First-principles data

crystal, symmetry, case, functional, remark, result
4H-SiC, -, "(P_Si + P_C) complex, in its lowest form at each charge", r²SCAN, the pair may not be bound; not checked against measurements, "(+2/0) CTL above the VBM 2.03 eV; pressure dependence of the (+2/0) level above EV, d(ET − EV)/dP 4 meV/GPa; d[EC − ε(+2/0)]/dP -2 meV/GPa"
cubic AlAs, -, H_As, G0W0@r²SCAN + r²SCAN relaxation energies, a charge may not be stable; not converged with the cell's size; not checked against measurements, (0/-1) CTL above the VBM 1.92 eV; (-1/-2) CTL above the VBM 2.08 eV
S-site B in free-standing 2H-WS2 single layer, -, -, dielectric-dependent range-separated hybrid r²SCAN, such values missed their lab check, (+1/0) CTL above the VBM 0.20 eV; (+1/0) CTL below the CBM 2.73 eV; (+1/0) charge transition level relative to the vacuum level -6.23 eV; (0/-1) CTL above the VBM 1.18 eV; (0/-1) CTL below the CBM 1.75 eV; (0/-1) charge transition level relative to the vacuum level -5.25 eV
HfO2, Pca21, "As on O's site, on the 4a site with 3 Hf + 1 O neighbours at a mean 2.21 Å", G0W0@r²SCAN + r²SCAN relaxation energies, an unsure finite-size correction; the host's gap may be too narrow; not converged with the cell's size; not checked against measurements, (+5/+3) CTL above the VBM 2.31 eV
ZnTe, "F-43m, cubic", Al_i, r²SCAN+rVV10 with HSE06 band edges, "a lower state may be missing; the guest may have taken a host atom's site; spin-orbit coupling matters here, and is left out; a charge may not be stable", (+1/-1) CTL above the VBM 2.25 eV; (+1/-1) CTL below the CBM 0.07 eV
rhombohedral BaTiO3, -, Al_Ti, HSE, the host's gap is unsure; not checked against measurements, (+1/-1) CTL above the VBM 0.98 eV; (+1/-1) CTL below the CBM 3.31 eV
2H-MoSe2, "P6_3/mmc, hexagonal", Ru_Mo, HSE, less sure for a partly filled d or f shell, (+1/0) CTL above the VBM 0.45 eV; (+1/0) CTL below the CBM 0.96 eV; (0/-1) CTL above the VBM 1.16 eV; (0/-1) CTL below the CBM 0.25 eV
MgO, Fm-3m, interstitial Al, r²SCAN with HSE06 band edges, a lower state may be missing; an unsure finite-size correction; the host's gap may be too narrow, (+3/+2) CTL above the VBM 4.45 eV; (+3/+2) CTL below the CBM 2.09 eV
YAG (Y3Al5O12), -, Mg_Y, DD-RSH-CAM, a charge may not be stable; the host's gap may be too wide; this method missed its lab check, (+3/+2) CTL above the VBM 1.30 eV; (+3/+2) CTL below the CBM 6.79 eV
Ge on Mo's site in free-standing monolayer 2H-MoTe2, -, -, r²SCAN+rVV10 with spin–orbit coupling, such values missed their lab check, (-1/-2) CTL above the VBM 1.25 eV; (-1/-2) CTL below the CBM -0.22 eV; (-1/-2) charge transition level relative to the vacuum level -3.69 eV
ZrO2, "Pca2_1, orthorhombic", "C_O, on the 4a site with 3 Zr + 1 O neighbours at a mean 2.23 Å", HSE, the host's gap may be too narrow, (0/-2) CTL above the VBM 3.22 eV; (0/-2) CTL below the CBM 2.31 eV
corundum-type Ga2O3, -, Cl_O, HSE06 + a hydrogenic model with r²SCAN's band mass, the host's gap may be too narrow; this method missed its lab check, (+1/0) CTL above the VBM 4.62 eV; (+1/0) CTL below the CBM 0.02 eV
Ti replacing one P atom in isolated phosphorene, -, -, dielectric-dependent range-separated hybrid r²SCAN, a charge is only barely stable; such values missed their lab check, (+1/0) CTL above the VBM 0.06 eV; (+1/0) CTL below the CBM 2.09 eV; (+1/0) charge transition level relative to the vacuum level -5.70 eV
alpha-GaN, -, Co_i, r²SCAN with HSE06 band edges, a lower state may be missing; less sure for a partly filled d or f shell; the host's gap may be too narrow, (+2/+1) CTL above the VBM 1.07 eV; (+2/+1) CTL below the CBM 2.15 eV; (+1/0) CTL above the VBM 3.02 eV; (+1/0) CTL below the CBM 0.20 eV
Mo atom dissolved interstitially in amorphous In2O3, -, mean over cells' lowest sites, DD-PBE0 on r²SCAN geometries, "not checked against measurements; a learned potential made the glass; charge or spin leaves the guest in some cells; an electronic state is unsure; a charge between them is left out, as it didn't stay on the guest; inside a band", (+6/0) CTL above the VBM 2.69 eV
HfSiO4, "I4_1/amd, tetragonal", Ru_i, G0W0@r²SCAN + r²SCAN relaxation energies, a lower state may be missing; less sure for a partly filled d or f shell; an unsure finite-size correction; the host's gap may be too narrow; not converged with the cell's size; not checked against measurements, (+3/+2) CTL above the VBM 2.15 eV